Crystal & Space group & System & Theory & Remark & Result \\
\hline
CoNi3Al4 & P4/mmm & -1.5% biaxial strain in the (001) plane & GGA-PBEsol & - & mean atomic volume 11.5 Å³/atom \\
Ga3PAs2 & P3m1, No. 156 & - & GGA-PBE & - & mean atomic volume 22.7 Å³/atom \\
cadmium tin sulfide (CdSn3S4) & P4mm, No. 99 & - & LDA & - & mean atomic volume 23.1 Å³/atom \\
GeBiSbTe4 & - & atomically thin sheet, +2% biaxial strain in its plane & GGA-PBE & doubtful & CBM depth below vacuum 4.49 eV \\